Simulation summary

crystal & space group & system & functional & remark & result \\
\hline
Ni2MoGe3 & Pmc21, no. 26 & (010) face, 8.8-Å-thick slab & PBEsol & - & surface energy 2.5 J m⁻² \\
Zr4O4TeS3 & Cm, no. 8 & - & r2SCAN+D3(BJ) & doubtful: the gap is so narrow that the bands may be inverted & electron band mass 0.98 m_0 \\
BaIrP & Cmce, no. 64 & - & PET-MAD-S 1.6 (machine-learned potential) & - & E_form -1.1 eV atom⁻¹ \\
Cu2AlGaSe2Te2 & C2 & - & r2SCAN & - & average volume per atom 24 A^3/atom \\